When K (bcc, Im-3m) is measured, the mean surface energy is 0.149 J/m². At the r2SCAN+rVV10 level, the (001) surface of K (Im-3m) (15.6 Å film) (remark: doubtful: it includes the strain energy of another functional's geometry) shows a specific surface energy of 0.14 J m⁻².